Calculated properties

compound & symmetry & case & functional & result \\
\hline
tetragonal FeCo$_4$ & I4/m, no. 87 & (101)-oriented surface, thickness t = 7.6 Å & DFT-LDA & density of states N(E) averaged over approximately E$_F$ ± 0.2 eV 1.565 states/eV per atom; spin polarization near the Fermi level -74.71 %; maximum atom-resolved spin moment 2.750 Bohr magnetons \\
cubic YScPt$_2$ & Fm-3m, no. 225 & (110)-oriented surface, thickness t = 7.1 Å & r2SCAN+SOC & density of states N(E) averaged over approximately E$_F$ ± 0.2 eV 0.670 states/eV per atom \\